{"compound": "Ti3WN4", "space_group": "Pm-3m", "method": "r2SCAN", "interband part of Im ε(ω) at a photon energy of 3 eV": 2.4, "interband part of Im ε(ω) at a photon energy of 5 eV": 5.6}
{"compound": "BiUTe", "space_group": "P4/nmm", "method": "r2SCAN+rVV10", "principal EFG component Vzz at the Bi site [×10²¹ V/m²]": -87.5, "Bi-site field-gradient asymmetry parameter": 0.00, "absolute value of the nuclear quadrupole coupling constant of bismuth [MHz]": 893, "highest pure quadrupole resonance frequency of bismuth [MHz]": 149, "principal EFG component Vzz at the Te site [×10²¹ V/m²]": -5.70, "Te-site field-gradient asymmetry parameter": 0.00}
{"compound": "trigonal Pd2CuGa6", "space_group": "P-3m1", "method": "r2SCAN", "first-neighbor distance r(Cu–Ga) [Å]": 2.49, "first-neighbor distance r(Pd–Ga) [Å]": 2.53}
{"compound": "cubic Mg3Rh2Si", "space_group": "Fd-3m", "method": "r2SCAN", "first-neighbor distance r(Rh–Si) [Å]": 2.52, "first-neighbor distance r(Mg–Rh) [Å]": 2.71}
{"compound": "rhombohedral Cs2NaAl3F12", "space_group": "R-3m", "method": "r2SCAN with spin–orbit coupling", "VB spin splitting [meV]": 0.00, "coefficient α of the SOC-induced valence-band spin splitting [eV Å]": 0.00, "spin-orbit-induced spin splitting in the conduction band [meV]": 0.00, "spin-splitting coefficient αCB [eV Å]": 0.00}
{"compound": "triclinic C13H9F2NO", "space_group": "P-1", "method": "r2SCAN+rVV10 shifted to the HSE06 gap", "refractive index at 589 nm nearly normal to the ac plane": 1.60, "n(589 nm) at 7° from the a axis": 1.91, "index of refraction at 589 nm for light polarized 17° from the c-axis": 2.12}
{"compound": "tetragonal Fr3RbS2", "space_group": "P-4m2", "method": "r2SCAN+rVV10", "energy separation between the two highest valence bands [eV]": 0.00}
{"compound": "orthorhombic Rb2MgSn", "space_group": "Cmcm", "method": "r2SCAN", "electron DOS effective mass [m_e]": 0.29, "300 K effective density of conduction-band states NC [cm⁻³]": 3.9e+18, "energy of the next conduction band above the lowest one [eV]": 0.00, "mh* [m_e]": 1.4, "DOS effective mass m*_DOS (holes) [m_e]": 1.8, "effective density of states at the valence band edge at room temperature [cm⁻³]": 5.8e+19}
{"compound": "tetragonal Sc5MgNi4", "space_group": "P4/mmm", "method": "r2SCAN", "interband part of Im ε(ω) at a photon energy of 3 eV": 11, "interband part of Im ε(ω) at a photon energy of 5 eV": 9.0}
{"compound": "monoclinic Sr4Pd2Ga3", "space_group": "C2/m", "method": "r2SCAN", "mean net atomic charge of Sr from Bader analysis [e]": 1.13, "mean net atomic charge of Pd from Bader analysis [e]": -1.24, "mean net atomic charge of Ga from Bader analysis [e]": -0.68}
{"compound": "monoclinic La2B8O15", "space_group": "P2/c", "method": "r2SCAN", "single-crystal elastic constant C11 [GPa]": 323, "single-crystal elastic constant C12 [GPa]": 107, "single-crystal elastic constant C13 [GPa]": 145, "single-crystal elastic constant C22 [GPa]": 400, "single-crystal elastic constant C23 [GPa]": 72.5, "single-crystal elastic constant C33 [GPa]": 333}
{"compound": "tetragonal Y5Ag", "space_group": "P4/mmm", "method": "r2SCAN", "net magnetic moment μ [μB per atom]": 0.11}
{"compound": "tetragonal Hf4TaRu5", "space_group": "P4/mmm", "method": "r2SCAN", "remark": "metallic, and in good metals electrons carry most of the heat", "bulk-to-shear modulus ratio": 2.22, "longitudinal wave speed cL [km s⁻¹]": 5.00, "transverse speed of sound [km s⁻¹]": 2.65, "average speed of sound [km s⁻¹]": 2.97, "θ_Debye [K]": 346, "κ_min [W m-1 K-1]": 0.88}
{"compound": "NaGdSe2", "space_group": "R-3m", "method": "r2SCAN+rVV10", "electron band mass [m_e]": 0.62}
{"compound": "orthorhombic BaSb2Te4", "space_group": "Fdd2", "method": "r2SCAN+rVV10", "computed VBM–CBM gap [eV]": 1.09}
{"compound": "tetragonal CaAgSb2", "space_group": "P4/nmm", "method": "r2SCAN+rVV10", "total DOS at the Fermi energy calculated with SOC [per eV per atom]": 0.54}